ordered W0.5Mo0.5 (space group #227), (111) surface, 3.6 Å film by r2SCAN → nearest-neighbor distance averaged over all atoms 2.483 Å, vertical distance between the film's topmost and bottommost nuclei 2.310 Å, minimum atomic pair distance r_min 2.310 Å
InGa5Se2S4 (space group #8), freestanding sheet, 2 layers by HSE06+D3 → nearest-neighbor distance averaged over all atoms 2.379 Å, out-of-plane distance between the outermost atoms 13.01 Å, average spacing between neighboring layers 8.104 Å
Mo2Ge3 (space group #12), (100) surface, 11.1 Å film by r2SCAN → nearest-neighbor distance averaged over all atoms 2.564 Å, vertical distance between the film's topmost and bottommost nuclei 9.710 Å, minimum atomic pair distance r_min 2.428 Å
RbScS2, (11-20) film, about 10 Å thick, with K for the outermost Rb by PBEsol → nearest-neighbor distance averaged over all atoms 2.673 Å, out-of-plane distance between the outermost atoms 8.291 Å, first-neighbor distance from a substitutional site to the film's host atoms 3.384 Å
Pd7Cu4Ga (space group #164), (10-10) surface, 7.3 Å film by r2SCAN → nearest-neighbor distance averaged over all atoms 2.525 Å, vertical distance between the film's topmost and bottommost nuclei 5.705 Å, minimum atomic pair distance r_min 2.476 Å
WReO6 (space group Amm2), sheet, 2 layers by rev-vdW-DF2 → nearest-neighbor distance averaged over all atoms 1.818 Å, out-of-plane distance between the outermost atoms 13.47 Å, average spacing between neighboring layers 7.149 Å
FeB-type ZrGe, (110) surface, 3.4 Å film by r2SCAN → nearest-neighbor distance averaged over all atoms 2.637 Å, vertical distance between the film's topmost and bottommost nuclei 2.358 Å, minimum atomic pair distance r_min 2.487 Å
Zr2C (space group #166), (11-20) surface, 5.0 Å film by r2SCAN → nearest-neighbor distance averaged over all atoms 2.186 Å, vertical distance between the film's topmost and bottommost nuclei 3.246 Å, minimum atomic pair distance r_min 2.162 Å